First-principles data

Crystal; Case; Functional; Remark; Result
CH3CO(a) → CH3(a) + CO(a) on the ruthenium (10-15) surface; -; optB88-vdW//rev-vdW-DF2; the same calculation in rev-vdW-DF2 missed its lab check; energy barrier for the surface reaction from the adsorbed initial state 0.72 eV
the reaction MoH2Cp2* → MoH2(cyclo[CCHCHCHCH])(Cp)* + H* on Mo(110) precovered with 1.1 (Cp) per nm²; 1.75 nm² cell; r2SCAN+rVV10//rev-vdW-DF2; "the same calculation in rev-vdW-DF2 missed its lab check on clean surfaces' barriers; it may split as it lands"; energy barrier for the surface reaction from the adsorbed initial state 0.98 eV
surface reaction SiCl2I2(a) → SiCl2I(a) + I(a) on the Si termination of TiSi(210) (unit cell axes b < c < a); -; optB88-vdW//rev-vdW-DF2; "the same calculation in rev-vdW-DF2 missed its lab check; an adsorbate has partly split; the barrier may be too low, as DFT didn't follow the whole path; it probably has a faster way to split"; energy barrier for the surface reaction from the adsorbed initial state 0.01 eV
SiHCl2(ads) → SiCl2(ads) + H(ads) on CoSi2(110) with mixed Co/Si termination; -; optB88-vdW//rev-vdW-DF2; the same calculation in rev-vdW-DF2 missed its lab check; energy barrier for the surface reaction from the adsorbed initial state 0.09 eV
CH2CH(ads) → CH2C(ads) + H(ads) on Ni-terminated δ-Ni2Si(100) (axes b < a < c); -; optB88-vdW//rev-vdW-DF2; the same calculation in rev-vdW-DF2 missed its lab check; energy barrier for the surface reaction from the adsorbed initial state 1.01 eV
bond scission of adsorbed SiCl2CH3 that gives CH3* and SiCl2* on the Si-terminated (110) surface of Mo3Si; -; RPBE//rev-vdW-DF2; -; energy barrier for the surface reaction from the adsorbed initial state 1.14 eV
Ir(CH2CHCH2)(CH2CHCH)* decomposition to Ir(CH2CHCH2)* + CH2CHCH* on an Si-terminated IrSi(011) slab with axes labelled so that b < a < c; -; r2SCAN+rVV10//rev-vdW-DF2; "the same calculation in rev-vdW-DF2 missed its lab check; the barrier may be too low, as DFT didn't follow the whole path"; energy barrier for the surface reaction from the adsorbed initial state 0.32 eV
the reaction SiF2N(CH3)2* → N(CH3)2* + SiF2* on Si-terminated PtSi(011) (axes b < a < c); -; rev-vdW-DF2; this method missed its lab check; energy barrier for the surface reaction from the adsorbed initial state 0.66 eV
reaction Ir(EtCp)(cod)* → Ir(cod)* + (EtCp)* on Ir(111); cod: 1,5-cyclooctadiene; RPBE//rev-vdW-DF2; "the saddle is mainly another motion than the bond's breaking; the reactant is unbound in this method, so this means little"; energy barrier for the surface reaction from the adsorbed initial state 1.37 eV
the reaction CH3C(CH3)(O)N* → CH3C(CH3)N* + O* on Cu(111); -; r2SCAN+rVV10//rev-vdW-DF2; the same calculation in rev-vdW-DF2 missed its lab check; energy barrier for the surface reaction from the adsorbed initial state 0.18 eV
bond scission of adsorbed RuH2(PF3)4 that gives RuH2(PF3)3* and PF3* on the Al-terminated (100) surface of RuAl; -; r2SCAN+rVV10//rev-vdW-DF2; "the same calculation in rev-vdW-DF2 missed its lab check; only an estimate, as no saddle converged"; "energy barrier for the surface reaction from the adsorbed initial state 0.40 eV; transition-state energy referenced to the vapour-phase reactant -0.30 eV"
the reaction Al(CH3)ClF* → AlClF* + CH3* on Al/Rh-terminated RhAl(110); -; rev-vdW-DF2; this method missed its lab check; "energy barrier for the surface reaction from the adsorbed initial state 0.28 eV; transition-state energy referenced to the vapour-phase reactant -1.62 eV"
CHNH(a) → CH(a) + NH(a) on the rhodium (111) surface; -; optB88-vdW//rev-vdW-DF2; the same calculation in rev-vdW-DF2 missed its lab check; energy barrier for the surface reaction from the adsorbed initial state 1.08 eV
elementary step SiCl2SiCl3* + * → SiCl3* + SiCl2* on Si-terminated TiSi2(111) in the C54 phase; -; RPBE//rev-vdW-DF2; -; energy barrier for the surface reaction from the adsorbed initial state 0.61 eV
the reaction Ta(NH2)F3* → Ta(NH)F3* + H* on N-terminated ε-TaN(10-11); -; rev-vdW-DF2; this method missed its lab check; energy barrier for the surface reaction from the adsorbed initial state 1.07 eV
CHCHCC* → C2H2* + C2* on Al/Ir-terminated IrAl(110); -; r2SCAN+rVV10//rev-vdW-DF2; the same calculation in rev-vdW-DF2 missed its lab check; energy barrier for the surface reaction from the adsorbed initial state 1.40 eV